Simulation summary

Within HSE12s, GaTl₂Zr (space group No. 69) is found to have a theoretical band gap of 0.00 eV. Within HSEsol+SOC, a (112̄0)-oriented Sc₂PBi surface (space group No. 194) (d_slab = 3.8 Å) is found to have a theoretical band gap of 1.14 eV.